First-principles data

Q: What does r2SCAN on HSE06 geometries give for the C-C pair (C<sub>O</sub>–C<sub>O</sub>) in ferroelectric orthorhombic HfO<sub>2</sub> (charge +1, spin 1/2, on the O site with 4 Hf at a mean 2.18 Å and the O site with 4 Hf at a mean 2.18 Å, about C1 symmetry, nucleus: O with 3 Hf at 2.05 to 2.12 Å, 2.7 Å from the atom with the most spin) (remark: the electron may be partly the host's own; in a test radical the isotropic part was over 25% off the all-electron value)?
A: The isotropic ¹⁷O hyperfine coupling a is -10.7 MHz and the axial ¹⁷O hyperfine coupling b (A∥ = a + 2b) is -4.14 MHz.